DFT results

Q: What does DFT-r2SCAN give for FeIBr2 in C2/c, #15?
A: The maximal altermagnetic spin-splitting energy is 0.62 eV, the average AM spin splitting is 0.084 eV and the E(lowest non-altermagnetic order) − E(lowest altermagnetic order) is 26.2 meV per magnetic atom.

Task: estimate the r²SCAN+U result for NiFeO(PO4) in C2/c, #15.
Answer: maximal altermagnetic spin-splitting energy 0.45 eV and average AM spin splitting 0.108 eV

Q: What does r²SCAN+U give for CaIrO3-type sodium nickel fluoride?
A: The maximal altermagnetic spin-splitting energy is 0.06 eV, the average AM spin splitting is 0.006 eV and the E(lowest non-altermagnetic order) − E(lowest altermagnetic order) is 0.0 meV per magnetic atom.

Q: What does DFT-r2SCAN give for Fe3GaO6 in Pc, #7?
A: The maximal altermagnetic spin-splitting energy is 0.19 eV, the average AM spin splitting is 0.043 eV and the E(lowest non-altermagnetic order) − E(lowest altermagnetic order) is 20.7 meV per magnetic atom.